B on Ga's site next to Mn on Ga's site in wurtzite GaN (space group P63mc) (charge 0, spin 2, about C1 symmetry, nucleus: Ga with 4 N at 1.95 to 1.96 Å, 3.18 Å from the atom with the most spin) was studied in hybrid DFT (HSE06) (remark: the sign means little, as η is near 1), where its nuclear quadrupole coupling constant (NQCC) of gallium-69 equals 1.46 MHz and its electric field gradient asymmetry parameter equals 0.90.